DFT results

## MgO [Fm-3m], B on Mg's site next to interstitial H, charge +2
r²SCAN results
remark: such values missed their lab check, which had only other elements; the frozen core may make Mg's shifts 10 to 20% too large
initial-state Mg 2p binding-energy shift from the perfect crystal (mean over 2 atoms 2.8 Å from the defect's centre): 1.13 eV
initial-state Mg 2p binding-energy shift from the perfect crystal (mean over 2 atoms 3.0 Å from the defect's centre, the lower in value of 2 sorts there): 0.66 eV
initial-state Mg 2p binding-energy shift from the perfect crystal (one atom 3.0 Å from the defect's centre, the higher in value of 2 sorts there): 1.08 eV
initial-state Mg 2p binding-energy shift from the perfect crystal (mean over 2 atoms 3.2 Å from the defect's centre): 1.06 eV